LDA predicts that a Si₂GeSn(112̄0) slab (R3m) (slab thickness 4.1 Å, H-passivated) has a calculated direct band gap of 2.055 eV.
vdW-DF-cx predicts that La substituting for Zr in Zr2TiSe6 (C2/m) (1 in 6) (remark: doubtful: it includes the strain energy of another functional's geometry) has an energy of substitution of 0.43 eV.
PBE gives LaSbTe (P4/nmm) (remark: doubtful) a N(E) within ~0.2 eV of EF of 0.220 states/eV per atom.
r2SCAN gives a P-on-S substitution in a sheet of molybdenum disulfide (1 in every 24 substituted) an energy of substitution of 2.09 eV.
PBE+D3(BJ) gives a two-dimensional crystal of β-vanadium pentoxide (layer count 2) (remark: doubtful) a harmonic mean of the directional hole effective masses of 3.196 m_e.
r2SCAN gives ZrHf₂SiO₈ (Pmmm) a calculated E_gap of 2.60 eV.
rVV10 gives a Cl-on-Te substitution (site 3 of 3) in bismuth monotelluride (P3̄m1) (1 in every 18 substituted) a length of lattice vector a of 4.542 Å, a unit cell dimension c of 24.20 Å, a ⟨dNN⟩ (dopant site, 3-fold coordination) of 3.087 Å and a ΔV_atom/V_atom of -0.187 %.
PBEsol gives a Bi-on-Se substitution in a sheet of In₃AlGa₂S₃Se₃ (1 in every 9 substituted) an electron work function of 4.87 eV.